Within DFT-r2SCAN, Ti2Co3Si2 in R3m is found to have a C11 of 340 GPa, a C12 of 149 GPa, a C13 of 118 GPa, a C33 of 346 GPa, a C44 of 100 GPa and a C14 of -19.2 GPa. AgRbCsP in P2_1/m, monoclinic was studied in r²SCAN + spin-orbit coupling, where its hole-band spin splitting equals 0.00 meV, its k-linear spin-splitting coefficient of the valence band equals 0.00 eV Å, its conduction-band spin splitting equals 0.00 meV and its conduction-band spin-splitting coefficient α equals 0.00 eV Å. Al4NiY in Pmma, orthorhombic was studied in DFT-r2SCAN, where its electronic density of states at the Fermi level N(E_F) equals 0.46 per eV per atom. Within DFT-r2SCAN, Ir6ZrY5 in Immm, orthorhombic is found to have an average Bader charge of Y of 1.69 e, an average Bader charge of Zr of 1.78 e and an average Bader charge of Ir of -1.71 e. Within DFT-r2SCAN, Co4Sm3Ge13 in Pm-3n, cubic is found to have a nearest-neighbour Co–Ge distance of 2.40 Å, a closest Ge–Ge contact distance of 2.69 Å and a nearest-neighbour Sm–Ge distance of 3.08 Å. Within DFT-r2SCAN, Sn3Pd4YSr2 in P-4m2, tetragonal is found to have a nearest-neighbour Pd–Sn distance of 2.64 Å, a nearest-neighbour Y–Pd distance of 2.83 Å and a nearest-neighbour Sr–Pd distance of 3.46 Å. anti-PbO-type cobalt(II) selenide was studied in DFT-HSE06, where its calculated E_g (direct) equals 0.22 eV. Within DFT-r2SCAN, SnGa2In9 in P4/mmm, tetragonal is found to have a hyperbolic bandwidth of 0.00 eV and an absorptive part ε_2 of the interband dielectric function averaged from 800 to 2500 nm of 59.